DFT results

compound	space group	functional	result
monoclinic PuHgO₄	P2₁/c	r2SCAN shifted to the HSE06 gap	calculated onset above band gap 0.23 eV; onset of direct absorption at 10 per μm 3.60 eV; direct absorption at 589 nm 0.00 per μm; efficiency of an ideal solar cell 0.5 μm thick by direct absorption 9.4 %
cubic ZnLu₂O₄	Fd3̄m	DFT-r2SCAN	field gradient Vzz (Lu) 0.80 ×10²¹ V/m²; field gradient's asymmetry (Lu) 0.00; quadrupole coupling size (Lu) 67.2 MHz; highest NQR line (Lu) 14.4 MHz; field gradient Vzz (Zn) 0.00 ×10²¹ V/m²; field gradient Vzz (O) 5.20 ×10²¹ V/m²
Li3Ta7O19	P63/m	DFT-r2SCAN	electron mass (in the ab plane) 1.1 m_e; electron mass (along c) 0.53 m_e
orthorhombic AuLaSrSe₃	Cmcm	r2SCAN+rVV10	electron mass (along a) 0.24 m_e; electron mass (along b) 0.25 m_e; electron mass (along c) 0.28 m_e
orthorhombic Pd₃Ni₂Ti	Cmmm	DFT-r2SCAN	permittivity at 633 nm (ε1) -1.9; permittivity at 633 nm (ε2) 35
tetragonal AlPt₁₂Sc₃	P4/mmm	DFT-r2SCAN	reflectance (450 nm) 63 %; reflectance (550 nm) 59 %; reflectance (633 nm) 54 %; reflectance (650 nm) 53 %
orthorhombic Bi₂S₂BrCl	Pmm2	r2SCAN+rVV10 shifted to the HSE06 gap	refractive index at 589 nm (along a) 3.05; refractive index at 589 nm (along b) 4.54; refractive index at 589 nm (along c) 2.85
orthorhombic ScZnLa₂S₅	Cmc2₁	DFT-r2SCAN	quadrupole coupling size (Sc) 2.20 MHz; highest NQR line (Sc) 0.451 MHz